Calculated properties

Task: estimate the r2SCAN meta-GGA result for K4CdV5O15Cl in P4.
Answer: hull distance 0.0 meV/atom, cohesive energy (E_coh) 5.20 eV per atom and theoretical density 3.01 g/cc

Q: What does r2SCAN meta-GGA give for CrMnRhGa in F-43m?
A: The reflectance at 450 nm is 39 %, the reflectance at 550 nm is 47 %, the reflectance at 633 nm is 51 % and the reflectance at 650 nm is 51 %.

Task: estimate the r2SCAN meta-GGA result for RhZnIn2 in P63/mmc.
Answer: resistivity–mean free path product along the worst axis 29.4 ×10⁻¹⁶ Ω m²

Q: What does r2SCAN meta-GGA give for LaCo6As4 in P-6m2?
A: The magnetic moment per atom is 0.0 μ_B/atom.

Task: estimate the HSE06 hybrid DFT result for BaSrCdSb2 in Cmc21.
Answer: theoretical Eg (direct) 1.13 eV, theoretical E_gap with SO coupling 0.74 eV and theoretical min. direct gap (incl. SOC) 0.95 eV

Task: estimate the r²SCAN+rVV10 result for Tl3NbSe3S in R3m.
Answer: theoretical Eg (direct) 2.08 eV and theoretical E_gap with SO coupling 1.82 eV

Task: estimate the r2SCAN meta-GGA result for BiNbSe2 in R-3m.
Answer: real dielectric function ε1(633 nm) -5.4 and imaginary dielectric function ε2(633 nm) 11

Task: estimate the r2SCAN meta-GGA result for Ti3Zn2Al4 in C2/m (remark: metallic, and in good metals electrons carry most of the heat).
Answer: B/G ratio 1.34, longitudinal sound velocity 7.23 km/s, speed of sound (transverse waves) 4.42 km/s, average speed of sound 4.88 km/s, characteristic Debye temperature Θ 583 K and amorphous limit of the lattice thermal conductivity 1.4 W/m·K

Q: What does r2SCAN meta-GGA give for Ba2Zn4Ga3Ge in P-4m2?
A: The absorption cross section per particle volume (C_abs/V) for a small sphere immersed in water, 400 to 700 nm is 16 μm²/μm³ and the absorption cross section per particle volume (C_abs/V) for a small sphere immersed in water, 700 to 1350 nm is 6.7 μm²/μm³.

Task: estimate the GW (G0W0@r²SCAN) result for Ta9VO25 in I-4.
Answer: theoretical Eg (direct) 4.62 eV, renormalisation factor Z at the valence-band maximum 0.74, QP weight at the CBM 0.77, theoretical E_gap with SO coupling 4.40 eV and theoretical min. direct gap (incl. SOC) 4.61 eV

Q: What does r2SCAN meta-GGA give for CoGa3 in Pnma?
A: The N(EF) is 0.42 per eV per atom.

Q: What does r2SCAN meta-GGA give for Ti4GeSbN2 in P-6m2?
A: The resistivity–mean free path product along the worst axis is 23.6 ×10⁻¹⁶ Ω m².

Task: estimate the r2SCAN meta-GGA result for FeIr5 in Cmmm.
Answer: plasma energy 4.49 eV, root-mean-square Fermi velocity 3.71 ×10⁵ m/s, ρλ 10.2 ×10⁻¹⁶ Ω m², lowest plasma frequency ωp 3.98 eV, largest intraband plasma frequency 4.94 eV and resistivity scaling figure of merit ρλ for the best axis 8.17 ×10⁻¹⁶ Ω m²

Task: estimate the r2SCAN meta-GGA result for VNiPt2 in Pmmn.
Answer: bulk elastic modulus 263 GPa

Q: What does r²SCAN+rVV10 give for Rb2BiCuBr6 in Fm-3m?
A: The zz component of the Rb electric-field-gradient tensor in its principal axis system is 0.00 ×10²¹ V/m², the zz component of the Bi electric-field-gradient tensor in its principal axis system is 0.00 ×10²¹ V/m², the zz component of the Cu electric-field-gradient tensor in its principal axis system is 0.00 ×10²¹ V/m², the zz component of the Br electric-field-gradient tensor in its principal axis system is 28.3 ×10²¹ V/m², the Br quadrupolar asymmetry parameter ηQ is 0.00 and the magnitude of the Br quadrupole coupling constant is 211 MHz.

Q: What does r²SCAN+U+rVV10 shifted to the HSE06 gap give for KNaMnCl4 in P21/m?
A: The refractive index n (λ → ∞) is 1.63, the high-frequency dielectric constant ε∞ is 2.65, the optical constant n at 589 nm is 1.65, the long-wavelength birefringence is 0.023, the Δn at 589 nm is 0.025 and the Vd is 43.

Task: estimate the r2SCAN meta-GGA result for Ba2LaPt4Sn3 in P-4m2.
Answer: 5p orbital population per Ba atom (occupied states) 5.9, normalized first moment of the occupied Ba 5p projected density of states about EF -13.70 eV, 5d orbital population per La atom (occupied states) 2.3, normalized first moment of the occupied La 5d projected density of states about EF -2.97 eV, 4f orbital population per La atom (occupied states) 0.2 and normalized first moment of the occupied La 4f projected density of states about EF -2.43 eV

Task: estimate the r²SCAN+rVV10 result for Na3OsCl8 in C222.
Answer: cohesive energy with SOC 3.15 eV per atom

Task: estimate the r2SCAN meta-GGA result for La2MgAg4Zn3 in P-4m2.
Answer: absorption cross section per particle volume (C_abs/V) for a small sphere immersed in water, 400 to 700 nm 28 μm²/μm³ and absorption cross section per particle volume (C_abs/V) for a small sphere immersed in water, 700 to 1350 nm 4.4 μm²/μm³

Q: What does r2SCAN meta-GGA give for Cu2Sb in P4/nmm?
A: The average Bader volume of Cu is 12.7 Å³ and the average Bader volume of Sb is 23.1 Å³.

Q: What does r2SCAN meta-GGA give for chursinite (Hg3AsO4)?
A: The me* is 0.27 m0.

Q: What does r2SCAN meta-GGA give for In4GaSn5 in Cmmm?
A: The average Bader volume of In is 25.3 Å³, the average Bader volume of Ga is 20.1 Å³ and the average Bader volume of Sn is 27.8 Å³.

Task: estimate the r2SCAN meta-GGA result for Sr2PtScO6 in C2/m.
Answer: resistivity–mean free path product along the worst axis 32.0 ×10⁻¹⁶ Ω m² and current spin polarisation P -99 %

Task: estimate the r²SCAN+U result for potassium tetrafluoromanganate(III) (KMnF4) in P21/c.
Answer: effective electron mass in the c direction 7.5 m0 and electron effective mass along [010] 8.0 m0